{"compound": "non-crystalline SiO2 with 4.1 surface OH per nm²", "system": "reaction O-H* + SiH2(NEt2)2 → O-SiH2(NEt2)* + HNEt2 (first ligand exchange), surface supercell of 1.45 nm²", "method": "RPBE//r²SCAN+rVV10", "remark": "not checked against measurements; one patch of a glass that a learned potential made", "adsorption energy before reaction (negative if bound) [eV]": 0.21, "reaction energy (from the separated reactants to the separated products) [eV]": -0.63, "reaction energy (from the separated reactants to the separated products, at the best site found) [eV]": -0.69}
{"compound": "Ni13Ga9", "space_group": "C2/m", "system": "r2SCAN structure, axes b < c < a", "method": "r²SCAN + SOC + Boltzmann transport with a constant relaxation time", "remark": "the same calculation in r2SCAN missed its lab check on Hall coefficients for a constant mean free path", "ordinary weak-field Hall coefficient at 295 K (negative if electron-like) (averaged over directions) [×10⁻¹⁰ m³/C]": -0.004}
{"compound": "monoclinic (P21/c) ZrO2 with Y on 6.25% and Ce on 3.12% of cation sites and compensating vacancies on 1.56% of O sites", "system": "relaxed lattice parameters and positions (zero stress), one Zr29Y2CeO63 SQS, no configurational averaging", "method": "HSE06", "mean static permittivity (at fixed strain)": 19.8, "lowest principal static permittivity (at fixed strain)": 17.1, "middle principal static permittivity (at fixed strain)": 20.4, "highest principal static permittivity (at fixed strain)": 21.8}
{"compound": "bare (111) face of copper", "system": "reaction RuO4 → RuO4* (between the inhibitors) at a full inhibitor layer of benzotriazole (bound by benzotriazole → C6H4N3* + ½ H2; 4.7 per nm²), in-plane cell area 1.48 nm², pressure of the gas 10 Pa", "method": "transition-state theory on rev-vdW-DF2//r²SCAN+rVV10", "remark": "not checked against measurements; from a constrained structure, not a true saddle; the adsorbed precursor is ionized, so this holds only at about one per cell; the inhibitors move aside, over an unknown barrier; the top may be a constrained point on the way into the layer; with estimated vibrations", "log10 of the rate constant of the reaction from the adsorbed state in s⁻¹ (250 °C)": -4.3}
{"compound": "surface reaction CH3CH(ads) → CH2CH(ads) + H(ads) on C49-TiSi2(021) with Si termination (lattice parameters a < c < b)", "method": "harmonic transition-state theory on r²SCAN+rVV10//rev-vdW-DF2", "remark": "the same calculation in rev-vdW-DF2 missed its lab check on barriers", "log10 of the forward rate constant in s⁻¹ (200 °C)": 7.3, "log10 of the forward rate constant in s⁻¹ (300 °C)": 8.2, "log10 of the forward rate constant in s⁻¹ (400 °C)": 8.9, "log10 of the backward rate constant in s⁻¹ (300 °C, per site at unit coverages)": 5.8}
{"compound": "reaction TaF5(g) + SiH3N(CH3)2(g) → Ta(N(CH3)2)F4(g) + SiH3F(g) (ligand exchange)", "method": "transition-state theory with Eckart tunneling on r²SCAN-D4//ωB97X-D3(BJ)", "remark": "not checked against measurements; overstated, as the saddle lies below the reactants", "log10 of the rate constant in cm³ molecule⁻¹ s⁻¹ (100 °C, high-pressure limit)": -13.1, "log10 of the rate constant in cm³ molecule⁻¹ s⁻¹ (200 °C, high-pressure limit)": -13.6, "log10 of the rate constant in cm³ molecule⁻¹ s⁻¹ (300 °C, high-pressure limit)": -13.9, "log10 of the rate constant in cm³ molecule⁻¹ s⁻¹ (400 °C, high-pressure limit)": -14.1}
{"compound": "surface-chlorinated monoclinic HfO2(-111) (Cl coverage: 9.2 atoms/nm²)", "system": "reaction Hf(NMe2)3* + Cl* → Hf vacancy + HfCl(NMe2)3(g) at a top Hf atom (originally bonded to 4 O and 3 Cl), cell area 1.31 nm²", "method": "r²SCAN+rVV10", "remark": "not checked against measurements; includes the strain of a crowded layer; may include a rearrangement of the surface", "desorption energy of the etch product [eV]": 1.42}
{"compound": "an isolated pair of neutral B and Xe atoms", "system": "lowest electronic state found, relative to the separate atoms", "method": "scalar-relativistic Hartree-Fock", "remark": "not checked against measurements", "interaction energy (0.15 Å apart) [eV]": 8909.7, "interaction energy (0.2 Å apart) [eV]": 5213.6, "interaction energy (0.25 Å apart) [eV]": 3258.9, "interaction energy (0.3 Å apart) [eV]": 2154.1, "interaction energy (0.35 Å apart) [eV]": 1502.7, "interaction energy (0.4 Å apart) [eV]": 1095.2}